First-principles data

We ran mBEEF on Hg substituting for In (site 2 of 3) in Sr2RhPd3In4 (C222) (1 in 12) (remark: doubtful: it includes the strain energy of another functional's geometry) and found that its substitution energy is 0.6 eV.
We ran r2SCAN+SOC on Ti_Sc (site 1 of 3) in YSc3Cu4 (P4/mmm) (1 out of 12) (remark: doubtful: it includes the strain energy of another functional's geometry) and found that its substitution energy is 0.6 eV.
We ran DFT (PBEsol) on Te_Sb (site 1 of 2) in Ga7As5Sb2 (Cm) (1 out of 6) (remark: doubtful) and found that its substitution energy is 0.1 eV.
We ran hybrid DFT (HSE06) on Ce_Ti in ramsdellite TiO2 (Pnma) (1 out of 8) and found that its substitution energy is 0.0 eV.
We ran PET-OMat-S (machine-learned potential) on Cd_Ag (site 3 of 3) in Ag3Cu (P4/nmm) (1 out of 24) and found that its substitution energy is -0.2 eV.
When In_Ga in Ir3Ga2Al (P4/mmm) (1 out of 8) is calculated with AM05 (remark: doubtful: it includes the strain energy of another functional's geometry), the substitution energy is 1.1 eV.
We ran BEEF-vdW on Ge_Co in B2 CoAl (1 out of 16) (remark: doubtful) and found that its substitution energy is 2.8 eV.
When Pb substituting for Bi in RbLi2BiCl6 (R-3) (1 in 4) is calculated with r2SCAN+rVV10 (remark: doubtful: it includes the strain energy of another functional's geometry), the substitution energy is 0.9 eV.
We ran r2SCAN+rVV10 on Au substituting for Pd (site 3 of 3) in Sr2Pd4Sn3As (P-4m2) (1 in 16) (remark: doubtful: it includes the strain energy of another functional's geometry) and found that its substitution energy is 0.5 eV.
We ran DFT (PBEsol) on Al substituting for Ge (9-fold site) in CuCo2Ge2 (P2/c) (1 in 12) (remark: doubtful: it relaxed to a cell whose proportions differ from the given one's by over 8%) and found that its substitution energy is -0.4 eV.
We ran optB88-vdW on Hf_La (13-fold site) in La3Zn2 (I4/mmm) (1 out of 15) (remark: doubtful: it includes the strain energy of another functional's geometry) and found that its substitution energy is 0.8 eV.
When Nb_Ta (site 1 of 2) in TaIr3 (R-3m) (1 out of 12) is calculated with optB88-vdW (remark: doubtful: it includes the strain energy of another functional's geometry), the substitution energy is 0.3 eV.
When Sc_Nb in MgNbPd6 (P4/mmm) (1 out of 4) is calculated with DFT (r2SCAN), the substitution energy is -1.3 eV.
We ran DFT (r2SCAN) on Ge_Si (site 2 of 2) in 4H-SiC (P63mc) (1 out of 16) and found that its substitution energy is 1.4 eV.
We ran hybrid DFT (HSE06) on Au_Rh in Rh3Pt (Pm-3m) (1 out of 24) and found that its substitution energy is 0.7 eV.
When As_Te (next to 3 Cd and 1 Mg) in Mg2Cd2STe3 (P1) (1 out of 12) is calculated with DFT (PBEsol), the substitution energy is 1.5 eV.
We ran MS-B86bl on Br_S (next to 1 Ag, 2 Y and 1 Zr) in YAgZrS4 (Imma) (1 out of 16) (remark: doubtful: it includes the strain energy of another functional's geometry) and found that its substitution energy is 0.3 eV.
When Te_Sb in FrPbSb (C2/m) (1 out of 12) is calculated with PET-MAD-S 1.6 (machine-learned potential), the substitution energy is -0.5 eV.
We ran DFT (PBEsol) on Ni_Co in Mn7Co (Fm-3m) (1 out of 4) and found that its substitution energy is 0.1 eV.
We ran DFT (PBEsol) on Hf_Zr (site 2 of 3) in Zr2S3 (R-3) (1 out of 16) and found that its substitution energy is 0.2 eV.
We ran PET-MAD-S 1.6 (machine-learned potential) on Sn_Al (next to 11 Al and 1 Ni) in NiAl8 (I4/mmm) (1 out of 24) and found that its substitution energy is 1.1 eV.
We ran hybrid DFT (HSE06) on Sb substituting for Ge (next to 4 Si) in SiGe (P-4m2) (1 in 32) (remark: doubtful: it includes the strain energy of another functional's geometry) and found that its substitution energy is 1.1 eV.
We ran SCAN+rVV10 on W substituting for Si in B20 NiSi (P213) (1 in 16) (remark: doubtful: it includes the strain energy of another functional's geometry) and found that its substitution energy is 1.1 eV.
When Ti_Hf (next to 10 Hf and 2 In) in Hf5In (P-62m) (1 out of 30) is calculated with hybrid DFT (HSE06), the substitution energy is 0.1 eV.
We ran DFT (PBEsol) on O substituting for S (next to 2 Mo and 1 W) in W2TiMoS8 (Pmm2) (1 in 32) (remark: doubtful: it includes the strain energy of another functional's geometry) and found that its substitution energy is -1.1 eV.
We ran DFT (PBEsol) on S substituting for O (4-fold site) in Ni3O8 (R-3) (1 in 24) (remark: not the ground state; doubtful) and found that its substitution energy is 0.1 eV.
We ran r2SCAN+rVV10+SOC on Au_Cd in AgCuCdGeSe4 (I-4) (1 out of 4) (remark: doubtful: it includes the strain energy of another functional's geometry) and found that its substitution energy is 1.8 eV.
When In_Cd in CdHg3Se4 (I-42m) (1 out of 4) is calculated with hybrid DFT (HSE06) (remark: doubtful: it includes the strain energy of another functional's geometry), the substitution energy is 0.4 eV.
We ran hybrid DFT (HSE06) on Bi_Mg in bridgmanite (MgSiO3) (1 out of 8) and found that its substitution energy is 10.1 eV.
We ran DFT (LDA) on Si_Ge (8-fold site) in Pd25Ge9 (P-3) (1 out of 9) (remark: doubtful: it includes the strain energy of another functional's geometry) and found that its substitution energy is -0.7 eV.
When Se substituting for Bi in IrAgBi2O8 (P2/m) (1 in 4) is calculated with DFT (PBEsol), the substitution energy is 1.8 eV.
When Hg substituting for Ag in KAgF6 (R-3m) (1 in 4) is calculated with MACE-MPA-0 (machine-learned potential), the substitution energy is 0.6 eV.